First-principles data

Bi8Te9 [R-3m], +1.5% biaxial strain in the (0001) plane; GFN1-xTB (tight binding); strain energy: 2.050 meV per atom; mean biaxial stress (tension positive): 0.709 GPa